First-principles data

According to PET-OMat-S (machine-learned potential), Au2CuIn4 (R-3m) has a lowest Γ-point phonon frequency excluding acoustic modes (imaginary reported as negative) of 43.65 1/cm.

At the DFT-HSE06 level, Cu4SiGeS6 (P1, triclinic) shows a calculated minimum direct band gap of 1.633 eV.